Simulation summary

Formula, Symmetry, Method, Result
AuSn2Bi, R3m, r²SCAN+rVV10, PDOS(EF) of gold 5d orbitals per eV per atom of Au 0.12; PDOS(EF) of tin 5s orbitals per eV per atom of Sn 0.11; PDOS(EF) of tin 5p orbitals per eV per atom of Sn 0.50; PDOS(EF) of bismuth 6s orbitals per eV per atom of Bi 0.037; PDOS(EF) of bismuth 6p orbitals per eV per atom of Bi 0.71
Hf2Zr3Si4, P2_1/c, r²SCAN, PDOS(EF) of hafnium 5d orbitals per eV per atom of Hf 0.70; PDOS(EF) of zirconium 4d orbitals per eV per atom of Zr 0.71; PDOS(EF) of silicon 3p orbitals per eV per atom of Si 0.10